Calculated properties

Task: estimate the HSE06 result for Hf2Te3Se5 [Pm].
Answer: theoretical band gap 0.0 eV

Task: estimate the r²SCAN+SOC result for the (110) TaZrC surface [C2/m] (film thickness 12.1 Å).
Answer: theoretical band gap 0.0 eV

Q: What does HSE06 give for Na₅H₄F [C2/m]?
A: The theoretical band gap is 5.0 eV.

Q: What does RS-DDH give for Zn₄MgSeS₄ [Cm]?
A: The theoretical band gap is 3.0 eV.

Task: estimate the HSE06 result for CoSe2 [C2/m].
Answer: theoretical band gap 0.0 eV
As measured, CoSe2 (pyrite, Pa-3) has a band gap of 0 eV (a metal, no gap).

Task: estimate the vdW-DF3-opt2 result for the (100) Ga₃In₂P₅ surface [I-4m2] (film thickness 5.9 Å).
Answer: theoretical band gap 0.3 eV
In the lab, Ga0.6In0.4P (alloy, F-43m) shows an optical gap of 1.85 eV (continuous film 3-3.5 nm thick on GaP(111), made by In ion implantation and annealing, optical absorption edge extrapolation).

Task: estimate the HSE06 result for the (100) In₂Ag₃Au₂ surface [C2/m] (film thickness 9.6 Å).
Answer: theoretical band gap 0.0 eV

Task: estimate the SG4 result for the (100) Al₅Ni₂Ti surface [I4/mmm] (film thickness 3.9 Å).
Answer: theoretical band gap 0.0 eV